DFT results

TiYGe(100) slab (P4/nmm), film thickness 6.0 Å
functional: LDA
electronic density of states near the Fermi level (within about 0.2 eV): 1.458 states/eV per atom

beta-AlNi
functional: PBEsol
electronic density of states near the Fermi level (within about 0.2 eV): 0.422 states/eV per atom
mean Fermi velocity ⟨vF⟩: 6.969 10⁵ m/s

IrRuO4(010) slab (Cmmm), film thickness 6.3 Å
functional: PBEsol
electronic density of states near the Fermi level (within about 0.2 eV): 0.620 states/eV per atom

NiYSi3(100) slab (Cmmm), film thickness 5.8 Å
functional: PBEsol
electronic density of states near the Fermi level (within about 0.2 eV): 0.495 states/eV per atom

In4Au(110) slab (Ccce), film thickness 5.7 Å
functional: PBEsol
electronic density of states near the Fermi level (within about 0.2 eV): 0.569 states/eV per atom

RuMoN2(11-20) slab (P63/mmc), film thickness 5.7 Å
functional: PBEsol
electronic density of states near the Fermi level (within about 0.2 eV): 0.606 states/eV per atom

HfTa2C3 (P-3m1)
functional: PBEsol
electronic density of states near the Fermi level (within about 0.2 eV): 0.275 states/eV per atom
Voigt–Reuss–Hill shear modulus: 226.0 GPa
polycrystalline Young's modulus (Hill): 547.1 GPa
c11: 602.8 GPa
c12: 147.2 GPa
c13: 192.1 GPa

delta-AuSn (P63/mmc), (10-10) surface, 7.5 Å film
functional: PBE
remark: doubtful
electronic density of states near the Fermi level (within about 0.2 eV): 0.582 states/eV per atom

Pt2GeSi (Pmma)
functional: PBE
electronic density of states near the Fermi level (within about 0.2 eV): 0.162 states/eV per atom

NiIr2, (0001)-oriented film, around 13 Å thick, {111} surface in the parent cubic setting, substitutional Ru on the outermost Ir sites
functional: LDA (VWN)
remark: doubtful
electronic density of states near the Fermi level (within about 0.2 eV): 1.597 states/eV per atom
maximum local spin moment: 0.000 Bohr magnetons

SrAu2As2 (P4/nmm)
functional: revPBE+D3(BJ)
electronic density of states near the Fermi level (within about 0.2 eV): 0.372 states/eV per atom

RbC8(10-10) slab (P6/mmm), film thickness 12.9 Å
functional: PBE
electronic density of states near the Fermi level (within about 0.2 eV): 0.460 states/eV per atom

EuGe2-type CaSi2(11-20) slab (P-3m1), film thickness 3.9 Å
functional: PBE
electronic density of states near the Fermi level (within about 0.2 eV): 0.409 states/eV per atom

SnInAu(001) slab (C2/m), film thickness 11.6 Å
functional: PBE
electronic density of states near the Fermi level (within about 0.2 eV): 0.420 states/eV per atom

Nb2Ta2C3 (R3m)
functional: PBEsol
electronic density of states near the Fermi level (within about 0.2 eV): 0.368 states/eV per atom

2H-NbS2, freestanding sheet, thickness 1 layer
functional: LDA
electronic density of states near the Fermi level (within about 0.2 eV): 0.830 states/eV per atom